First-principles data

Crystal  Symmetry  Case  experimental value  Method  Remark  Result
Pb3CdSn2S6  P-1  -  -  HSE06  -  calculated largest eigenvalue gap in the neighborhood of the Fermi level 0.674 eV; calculated energy gap between occupied and unoccupied states 0.674 eV
1T-NbTe2  P-3m1  Pb substituting for Nb, 11.1% Pb  -  HSE06+D3(BJ)  doubtful: the cells may differ in a second way, such as a distortion that only some of them made, so their differences needn't come from the stated change  density of electronic states g(E) within roughly 0.4 eV on either side of the Fermi level 0.364 states/eV per atom
intermetallic Ti6AuGa5  Immm  -  -  PBEsol  -  V/N 15 Å3/atom
Y3RuO7 (yttrium ruthenium oxide)  C2221  Zr at the Y position (6-fold site), site fraction 1/12  -  BEEF-vdW  not the ground state; doubtful: the moment doesn't fit the electron count, so bands are partly filled on this k-mesh  net spin magnetization integrated over the cell 9.358 μB; largest on-site spin moment 1.882 μB
intermetallic NbCr  Pm-3m  -  -  HSE06  -  calculated electronic band gap 0.0 eV
intermetallic Ti5Ru8Al3  P2/m  neutral Ru on the Al site (site 1 of 2), relative to the pure elements, supercell of 32 atoms  -  r2SCAN+SOC  doubtful: it includes the strain energy of another functional's geometry  energy of formation 2.5 eV
(010) HgPbBaO2Br2 surface  Cm  4.1 Å thick film  -  HSE06  -  γ_surf 0.2 J/m2
(11-20) ordered Sn0.25Ge0.75 surface  R3m  4.2 Å layer with hydrogen surface passivation  -  r2SCAN  -  excess energy per unit surface area vs. the bulk and free H2 molecules 0.328 J/m2
Cu3AlTe4 (copper aluminum telluride)  I-42m  -  -  BEEF-vdW  -  heat of formation -0.2 eV atom⁻¹
intermetallic CaTl3  Pm-3m  -  a = 4.804 Å (ordered Cu3Au type)  r2SCAN  -  lattice parameter a 4.823 angstrom
rutile SnO2  -  Pd at the Sn position, site fraction 1/8  SnO2 (P42/mnm): band gap 3.6 eV (n-type)  DD-r2SCANH  -  calculated largest eigenvalue gap in the neighborhood of the Fermi level 3.782 eV; calculated energy gap between occupied and unoccupied states 3.782 eV
Sc2TiSnN (scandium titanium tin nitride)  P4/mmm  -  -  HSE06  -  density of electronic states g(E) within roughly 0.4 eV on either side of the Fermi level 0.643 states/eV per atom; VRH shear modulus G 71.76 GPa; modulus of elasticity (Hill average) 181.4 GPa; C11 197.6 GPa; C12 70.04 GPa; C13 85.13 GPa
HfTa2TiSe8  Cm  sheet, 1 layer  -  mBEEF  -  work function Φ 5.3 eV
LiAgMoO4 (lithium silver molybdenum oxide)  I-4  (100) facet, 7.6 Å thick film  -  HSE06  -  calculated electronic band gap 4.4 eV
Ga4Se3Te3  Cm  (010) surface, 8.1 Å film  -  HSE06  -  calculated electronic band gap 2.3 eV
(010) intermetallic Mg2YNi surface  Cmcm  9.9 Å thick film  -  LDA  -  density of electronic states g(E) within roughly 0.2 eV on either side of the Fermi level 0.658 states/eV per atom
TiAgAuGa  P4/nmm  -  -  LDA  -  magnetic moment per atom 0.0 μB per atom
BaCuAs (barium copper arsenide)  P63/mmc  neutral As vacancy defect, supercell size: 24 atoms  -  r2SCAN+SOC  -  density of electronic states g(E) within roughly 0.4 eV on either side of the Fermi level 0.372 states/eV per atom
Rh2B (rhodium boride)  Pnnm  (001) facet, 6.3 Å thick film  -  r2SCAN  -  work function Φ 4.9 eV
TaMo7Ga4C4  Aem2  far pair  -  r2SCAN  -  shortest Ta–Ta distance 5.167 angstrom
B19 RhMo  -  -  -  vdW-DF3-opt2  doubtful: it includes the strain energy of another functional's geometry  heat of formation -0.2 eV atom⁻¹
Pb2ZrNbO6 (lead zirconium niobium oxide)  R3m  -  -  HSE06  -  density of electronic states g(E) within roughly 0.4 eV on either side of the Fermi level 0.335 states/eV per atom
Zr2ZnN (zirconium zinc nitride)  Cmcm  (100) facet, 4.9 Å thick film  -  r2SCAN+SOC  -  calculated electronic band gap 0.0 eV
Y4As3Te  P63/mmc  I substituting for Te, 1 in 6  -  BEEF-vdW  doubtful: it includes the strain energy of another functional's geometry  ΔE_sub 0.8 eV
intermetallic ScCoAl5  P4/mmm  neutral Al vacancy defect (12-fold site), relative to the pure elements, supercell of 28 atoms  -  HSE06  doubtful: it includes the strain energy of another functional's geometry  energy of formation 2.1 eV
Ba2Mg6Ga3  P31m  Pb substituting for Ga, 1 in 9  -  r2SCAN  -  ΔE_sub -0.6 eV
Ga2SbS4  I4/m  -  -  r2SCAN  -  lattice parameter a 7.396 angstrom; cell parameter along the c axis 6.090 angstrom
intermetallic NbPt2Pd6  C2/m  -  -  PBEsol  -  heat of formation -0.3 eV atom⁻¹
intermetallic In4Sn2GaBi  P-4m2  -  -  r2SCAN  -  density of electronic states g(E) within roughly 0.4 eV on either side of the Fermi level 0.489 states/eV per atom
(001) Nb3CN2 surface  Immm  18.8 Å thick film  -  AM05  doubtful: it includes the strain energy of another functional's geometry  γ_surf 2.1 J/m2
intermetallic Mg2CuAl  P63/mmc  -  -  EAM (force field)  -  bulk modulus B0 60 GPa
K7NbAs4  Pmn21  neutral K vacancy (11-fold site), 24-atom cell  -  MS1  -  net spin magnetization integrated over the cell 1 μB; largest on-site spin moment 0.108 μB